Q: What does r²SCAN+rVV10 give for one Ir atom on suspended graphene with a C mono-vacancy under 2% tensile biaxial strain (remark: not checked against measurements; the saddle is unconfirmed; leaving the opening costs more)?
A: The trans-sheet penetration energy barrier measured from the as-landed position is 2.51 eV.

Task: estimate the RPBE on r²SCAN+rVV10 geometries result for one Pb atom on free-standing graphene with a divacancy whose 4 rim atoms are replaced by N (remark: not checked against measurements).
Answer: trans-sheet penetration energy barrier measured from the as-landed position 4.68 eV